First-principles data

compound	symmetry	case	lab value	functional	remark	result
SrCaCo2O5	Pmmm, no. 47	-	-	DFT-r2SCAN	-	volume 11.9 Å³ per atom
K5Th2F13	Amm2, no. 38	gap: HSE06, wavelength: 589, thickness: 500	-	r2SCAN with independent particles and HSE06's gap	-	spread of the onset of absorption between polarisations 0.49 eV; absorption coefficient at 589 nm 0.00 per μm; limiting solar efficiency of a film 500 nm thick 0.0 %; electronic permittivity by independent particles 2.19; Abbe number 96.0
RbPbBiF6	P3, no. 143	-	-	DFT-r2SCAN	-	formation energy -2.69 eV per atom
trilithium hexafluoroferrate (Li3FeF6)	R-3, no. 148	-	-	r2SCAN+U	-	volume 10.4 Å³ per atom
TaN	P63/mmc	no spin	TaN (hexagonal, P-62m): density 14.36 g/cm³ (theoretical density), cohesive energy 7.8 eV per atom (atomization enthalpy at 298 K, thermochemical cycle)	DFT-r2SCAN	-	density 15.28 g/cm³; cohesive energy 7.62 eV/atom; states at Fermi level 0.14 per eV per atom
BaNi2S3	Cmcm	-	-	DFT-r2SCAN	-	density 4.76 g/cm³; cohesive energy 4.43 eV/atom; states at Fermi level 0.614 per eV per atom
TiNb2	P4/nmm, no. 129	-	-	DFT-PBE	-	density 7.26 g/cm³; energy above competing phases 32 meV/atom; cohesive energy 6.39 eV/atom; states at Fermi level 1.82 per eV per atom
Y2ZnTiO6	Pmmn, no. 59	-	-	r2SCAN+U	-	volume 12.8 Å³ per atom
manganese(II) chromate (MnCrO4)	P2_1/c, no. 14	-	-	DFT-r2SCAN	-	calculated least direct gap 0.27 eV
LiCuCl2	P63/mmc	-	-	DFT-r2SCAN	-	volume 20.8 Å³ per atom
Cs2Zn3S4	C222, no. 21	-	-	DFT-r2SCAN	-	formation energy -1.14 eV per atom
LiBiTe2	P63mc	-	-	HSE06 with spin-orbit coupling	-	calculated band gap 0.47 eV
low kalsilite (KAlSiO4)	-	-	-	DFT-r2SCAN	-	electronic permittivity by r2SCAN 2.34
CuAl2PN4	I-4, no. 82	-	-	HSEsol	-	calculated band gap 3.70 eV
CuNiO(SO4)	C2/c, no. 15	-	-	a study of an altermagnet's splitting in HSE06 (with r2SCAN's k-mesh correction)	from a coarse k-mesh	mean altermagnetic splitting in HSE06 0.113 eV
LiIn2AlCl6	Imm2, no. 44	-	-	r2SCAN+rVV10	-	net magnetic moment 0.00 μB per atom